compound; symmetry; functional; formation energy per atom [eV/atom]; measured
RbCe2S6; Immm; r2SCAN+rVV10; -1.73; -
TlBaPuCl6; Cc; r2SCAN+U; -2.29; -
Li2Tl3MoF9; P-3m1; r2SCAN+U; -2.55; -
Sr2Al2Br; R-3m; r2SCAN+rVV10; -0.95; -
KSn2VCl8; P-1; r2SCAN+U+rVV10; -1.44; -
RbTlI2; R-3m; r2SCAN+rVV10; -1.20; -
RaYbAgSe3; Cmcm; r2SCAN+rVV10; -1.65; -
SrLaY2Se4; P2/m; r2SCAN+rVV10; -2.17; -
KSrIrH6; F-43m; r²SCAN; -0.64; -
In2Pu2Br7; Cmmm; r2SCAN+rVV10; -1.48; -
Li2MgHgF8; Cmmm; r²SCAN; -2.39; -
SrMgCu2Si2; P-3m1; r²SCAN; -0.31; -
Cr2Rh3Pt3; Pmmm; r²SCAN; -0.26; -
genthelvite (Zn4Be3Si3O12S); -; r²SCAN; -2.52; -
Li3Mn2US6; C2/m; r²SCAN; -1.45; -
Ca3Ga2Si; Pnma; r²SCAN; -0.50; -
Mo2IrPd; Pmm2; r²SCAN; -0.16; -
Ta3Ir4Al; P4/mmm; r²SCAN; -0.77; -
MgS; P63mc; r²SCAN; -1.65; MgS (Fm-3m): formation enthalpy = -347.5 kJ/mol
ScRh2Si; I4/mmm; r²SCAN; -1.00; -
ordered Mg0.5Zn0.5Ga2; P-1; r²SCAN; 0.00; -
Sc3Ni4Sn2; P-3m1; r²SCAN; -0.52; -
Ba2BiTe4; C2/m; r2SCAN+rVV10; -1.23; -
VOF2; P2; r2SCAN+U; -2.85; -
Ba6SbAs2I3; C2/m; r2SCAN+rVV10; -1.72; -
WIr5Al4; P4/mmm; r²SCAN; -0.87; -
CaMg2Ag3; P4/mmm; r²SCAN; -0.21; -
VPd15Sn4; P4/mmm; r²SCAN; -0.45; -
ThCr2Si2-type PrNi2As2; -; r²SCAN; -0.86; -
SmPtSi; I41md; r²SCAN; -1.27; -
V3WMo3; P21/m; r²SCAN; -0.11; -
ScWB3; Cmcm; r²SCAN; -0.73; -